* NaLiInSbS4 (P2/m): HSE06 electron effective mass 0.43 m0
* PbCO3 (Pmmn), at 4 GPa: HSE06 electron effective mass 1.25 m0
* B5P2AsSb2 (Imm2): vdW-DF electron effective mass 0.41 m0
* O2 Se1 (Pmc21), under biaxial strain of -1% in the (010) plane: GAM electron effective mass 1.36 m0
* trigonal Se: rev-vdW-DF2 (remark: doubtful: it relaxed to a cell whose proportions differ from the given one's by over 8%) electron effective mass 0.10 m0
* Sn3SiS4Se4 (P2/m), -0.75% biaxial strain in the (100) plane: HLE17 electron effective mass 0.47 m0
* fcc Ar (Fm-3m): rVV10 electron effective mass 0.54 m0; vs experiment: electron mass 0.45 m_e (solid, from Wannier series of methyl iodide impurity, impurity absorption spectra)
* C12H8AgN5Te3 (C2): HSE06+D3(BJ) electron effective mass 2.11 m0
* Ba3Ti2O7 (Imm2), -3% biaxial strain in the (010) plane: SG4 electron effective mass 0.58 m0
* vacancy-ordered double perovskite Rb2SeBr6, uniaxially strained by +2.4% along [111]: HSE06 (remark: doubtful) electron effective mass 0.43 m0
* Ge1 Na1 Nb1 O6 Sr1 (F-43m): GGA-PBEsol electron effective mass 1.07 m0
* Cd3 S1 Se5 Zn3 (P3m1): HSE06 electron effective mass 0.13 m0
* Au1 H6 Li1 Rb2 (I4/mmm): GGA-PBEsol electron effective mass 0.67 m0
* F6 Rb3 Sb1 (R3): HSE06 electron effective mass 1.77 m0
* C6H4N2Se (P21/c): SOGGA11 (remark: doubtful) electron effective mass 4.05 m0
* HfZrSi2O8 (Pm), on the lattice of HfZrTi2O8: r²SCAN (remark: doubtful) electron effective mass 2.49 m0
* Ge1 H1 K1 O2 (Cmcm): r²SCAN electron effective mass 2.27 m0
* As3 I2 Na1 O4 (Amm2): r²SCAN+D3(BJ) electron effective mass 0.31 m0
* In2ScB2N5 (Cm): GGA-PBEsol electron effective mass 0.33 m0
* Al1 Fe1 H6 Na1 (P312), +1.5% (0001) biaxial strain, out-of-plane dimension fixed: GGA-PBEsol electron effective mass 1.07 m0
* Ag1 In2 P1 Se2 (I-4m2): r²SCAN electron effective mass 0.05 m0
* Li1 Na1 Se2 Zn1 (P3m1): HSE06 electron effective mass 0.17 m0
* In2AlP3 (Imm2), on the lattice of In2AlAs3: mBJ electron effective mass 0.13 m0
* ordered PbSe0.75Te0.25, sheet: HSEsol (remark: doubtful) electron effective mass 0.13 m0